the metathesis reaction VCl₄ + SiH₂I₂ → VCl₃I + SiH₂ClI in the gas phase was studied in ωB97X-D3(BJ), where its r(V–Cl) of the reacting bond in the first reactant equals 2.12 Å, its MBO of the reacting V–Cl bond in reactant 1 equals 1.20, its q_Hirshfeld(V) in the first reactant equals 0.34 e, its length of the reacting Si–I bond in the second reactant equals 2.41 Å, its second-reactant Mayer bond order for the Si–I bond that undergoes reaction equals 1.18 and its silicon partial charge in reactant 2 (Hirshfeld scheme) equals 0.24 e.